Compound & Symmetry & System & Method & Remark & Result \\
\hline
Al2 Cd3 Ga1 Ir6 & Cmmm & - & DFT (r2SCAN) & - & formation energy from the elements -0.35 eV/atom \\
Se4 W1 Zn1 & C2/c & at 1.5 GPa & rVV10 & - & unit-cell parameter a 7.843 Å; unit-cell edge length b 16.91 Å; c lattice constant 5.819 Å; crystal density 6.319 g/cc; average distance from each atom to its closest neighbor 2.442 Å; shortest Se–X distance (X in the first shell) 2.385 Å \\
Ce1 Cu1 O1 S1 & P4/nmm & - & DFT (r2SCAN) & - & average DOS within approximately ±0.2 eV of the Fermi level 0.533 states/eV per atom; degree of spin polarisation around E$_F$ 99.94 %; max. atomic spin moment m$_s$ 0.895 μB \\
Ba2 S1 Se1 Te2 & P1 & (001) in-plane biaxial strain of +1.2% & hybrid DFT (HSE06) & - & softest optical mode frequency at q = 0 (negative if unstable) 32.74 cm⁻¹ \\
HfPtPdCu & I-4m2 & - & PET-MAD-S 1.6 (machine-learned potential) & - & atomic volume 15.2 Å3/atom \\
rhombohedral perovskite potassium niobium oxide & - & - & WC & - & computed energy band gap 2.35 eV \\
Mg4 O6 Sn1 Zn1 & C2/m & - & optB86b-vdW & doubtful: it includes the strain energy of another functional's geometry & formation energy from the elements -2.30 eV/atom \\
Ag5 Au1 & Pmmm & - & r²SCAN+SOC & doubtful: it includes the strain energy of another functional's geometry & formation energy from the elements -0.03 eV/atom \\